Simulation summary

[HSE] monoclinic HfO2 (space group P21/c), Nb on Hf's site next to interstitial H, net spin 1 μB at charge -1 and 2 μB at charge -2, in a metastable form at charge -1 (remark: the pair isn't bound at some charges; such energies were too low in their lab check): vertical excitation energy from the defect level to the CBM, initial charge state -2 = 1.95 eV
[DD-r2SCAN] zircon-type ZrSiO₄, P incorporated on the Si sublattice next to an O vacancy, most stable configuration of each charge state (remark: the spin is unsure; not checked against measurements): P_min (q = -1, E_F at VBM), lowest principal value of the elastic dipole tensor P_ij (P > 0 for expansion) = -4.8 eV, elastic dipole P_mid (intermediate eigenvalue, positive for outward expansion of the crystal), charge -1, E_F = VBM = -0.8 eV, P_max(q = -1, E_F = E_VBM), largest eigenvalue of the elastic dipole tensor (positive = expansion) = 1.8 eV
[r2SCAN+rVV10] amorphous SiO₂ with 4.1 OH/nm², band of the rock of CH2 bonded to C and N (mixed with the rock of CH3 bonded to C; one mode per cell) at the reacting site before the step (O)2Hf(NEtMe)2* + H2O → (O)2Hf(NEtMe)(OH)* + HNEtMe (earlier: Hf(NEtMe)4 binds at O-H and loses NEtMe as HNEtMe, then the grafted group loses NEtMe as HNEtMe to another O-H), in-plane cell area of 1.5 nm² (remark: such values missed their lab check in r2SCAN+rVV10; one small patch, and a learned potential made the glass): harmonic wavenumber = 802 1/cm, harmonic band position after H → D exchange = 594 1/cm
[HSE06-D3(BJ)//r2SCAN+rVV10] H-covered diamond (110) surface, neutral S atom on C's site, A = 1.07 nm² per surface cell (remark: r2SCAN+rVV10 missed its lab check; a carrier lies partly on the slab's underside; its electronic state is in doubt; the dopant has lost some of that site's bonds; the reference's carrier lies at the surface, so it depends on that one's depth): segregation energy E(atomic layer 2) − E(atomic layer 5) = -2.61 eV
[LAK on r2SCAN geometries] AlSb (F-43m) at a substitutional C doping level of 5.4×10²⁰ cm⁻³ (Al-site dopant fraction x = 3.12%), ordered neutral dopants, r2SCAN+rVV10 lattice parameters of the pristine host, spin-orbit coupling neglected (remark: not checked against measurements; one dopant per cell can't show mixed charge states): free-carrier-to-dopant ratio n_free/N_dop (carriers in host bands) = 0.00
[RPBE//r2SCAN+rVV10] a rearranged form of amorphous Si3N4 with NH2 and NH, after adsorbing 1.7 HF per nm², 1.16 nm² cell (remark: a rebuilt layer, which a real surface needn't reach; one patch of a glass that a learned potential made; the starting surface has a lower form): E_vac(modified) − E_vac(unmodified), each relative to the potential deep in the slab = -0.38 eV
[optB86b-vdW on r2SCAN geometries] AlTi₂N (space group P6₃/mmc, hexagonal), Fe incorporated on the Ti sublattice (remark: not checked against measurements): Fe impurity formation energy, referenced to bulk Fe and bulk Ti = 2.40 eV
[r2SCAN+rVV10 on rescaled r2SCAN geometries] molybdenum phosphide (space group P6̄m2, hexagonal), O bound to the Mo vacancy, O uptake from H₂O with H₂ evolution, at a site bordered by 2 Mo and 4 P, counting the cost of creating the vacancy by moving one Mo to its elemental phase (remark: not checked against measurements): heat of solution without zero-point correction = 4.11 eV, solution energy including r2SCAN zero-point energy = 3.87 eV
[r2SCAN on r2SCAN+rVV10 geometries] bare (111)-oriented palladium surface, surface Pd atom (bonded to 9 Pd, and to Cl of the adsorbate; 0.1 Å above the adsorbate-free surface's top heavy atom; one of 6 alike) beside the adsorbed product of the step WCl5 → WCl4* + Cl*, surface coverage 0.95 nm⁻² (remark: the product may have lower forms): Bader charge on Pd in the ground state = 0.07 e, Bader charge of Pd with the core hole (hole charge included) = 0.24 e, difference between the highest and lowest initial-state Pd 3d5/2 shifts of like atoms = 0.24 eV
[ωB97X-D3(BJ)] gaseous Cr(CO)4(N2), name: tetracarbonyl(dinitrogen)chromium: Hirshfeld partial charge on chromium = 0.29 e, lowest CO ligand charge (Hirshfeld) = -0.13 e, maximum Hirshfeld partial charge among the CO ligands = -0.06 e, net Hirshfeld charge on the coordinated N₂ = 0.05 e
[HSE] O vacancy near the interface of SiO₂ deposited on the polar faces of Al₀.₂₅Ga₀.₇₅N, within amorphous SiO₂, 3.6 Å from interface 1 (Al₀.₂₅Ga₀.₇₅N (0001), metal face, against SiO₂), 2 Si neighbours at the site (remark: one site in one model): total spin magnetic moment (q = +2) = 0.00 Bohr magnetons, d_min(Si–Si) across the vacancy, q = +2 = 5.40 Å
[RPBE on r2SCAN+rVV10 geometries] single Ga atom on unsupported 1H-phase WS₂ monolayer with one substitutional O at an upper-face S site (remark: the same calculation in r2SCAN+rVV10 missed its lab check): binding energy at the most stable site, relative to the free atom (positive = bound) = 0.51 eV, transition-state energy for penetration relative to the free atom = 5.35 eV, energy of the most strongly bound site measured from the adatom state on the pristine sheet = -0.21 eV, relative energy of the pass-through transition state (zero: adatom on pristine sheet) = 5.65 eV